Relaxed structures from a DFT study of a free-standing 0.73 nm thick (100) film of PtAl (P213); 6 atomic layers, both faces Al/Pt-terminated and cut 0.92 Å above the next Al/Pt layer, with 4.2 O atoms/nm² adsorbed in an ordered layer on the top face

They can include metastable forms, forms that only their symmetry keeps from distorting, and reference structures, such as a clean host or a free molecule. Many lattices were held, and may come from another functional.

A film (6 Al, 1 O and 6 Pt atoms), relaxed in PBEsol:
13
Lattice="4.8774 0 0 0 4.8774 0 0 0 20.8" pbc="T T F"
Al 0.988 1.803 7.616
Pt 1.874 4.19 7.688
Al 4.323 4.141 8.296
Pt 3.417 1.697 8.445
Pt 0.882 0.831 9.984
Al 1.898 3.208 9.979
Al 3.359 0.751 10.842
Pt 4.357 3.185 10.812
Pt 1.788 4.185 12.289
Al 0.901 1.728 12.673
Pt 3.26 1.347 13.261
Al 4.239 3.985 13.263
O 4.845 2.503 14.074

A film (6 Al, 1 O and 6 Pt atoms), relaxed in r2SCAN:
13
Lattice="4.8774 0 0 0 4.8774 0 0 0 20.8" pbc="T T F"
Al 0.975 1.788 7.615
Pt 1.858 4.169 7.652
Al 4.317 4.144 8.293
Pt 3.412 1.69 8.432
Pt 0.892 0.846 9.989
Al 1.899 3.229 9.961
Pt 4.35 3.198 10.807
Al 3.361 0.769 10.854
Pt 1.792 4.178 12.29
Al 0.907 1.726 12.7
Pt 3.263 1.325 13.295
Al 4.25 3.979 13.262
O 4.855 2.512 14.074

A film (6 Al, 1 O and 6 Pt atoms), relaxed in PBEsol:
13
Lattice="4.8774 0 0 0 4.8774 0 0 0 20.8" pbc="T T F"
Al 0.824 1.662 7.67
Pt 1.695 4.094 7.66
Al 4.162 4.058 8.302
Pt 3.264 1.579 8.496
Al 1.731 3.141 9.922
Pt 0.713 0.742 10.178
Pt 4.191 3.18 10.752
Al 3.146 0.757 10.923
Pt 1.712 3.921 12.275
Al 0.754 1.514 12.684
Al 4.126 4.026 13.21
Pt 3.085 1.804 13.252
O 4.695 0.638 14.001

A film (6 Al, 1 O and 6 Pt atoms), relaxed in r2SCAN:
13
Lattice="4.8774 0 0 0 4.8774 0 0 0 20.8" pbc="T T F"
Pt 1.678 4.078 7.622
Al 0.813 1.648 7.674
Al 4.155 4.065 8.288
Pt 3.258 1.574 8.485
Al 1.729 3.17 9.897
Pt 0.725 0.769 10.207
Pt 4.18 3.207 10.731
Al 3.146 0.785 10.938
Pt 1.716 3.899 12.275
Al 0.764 1.504 12.714
Al 4.136 4.009 13.205
Pt 3.09 1.801 13.295
O 4.708 0.606 13.994
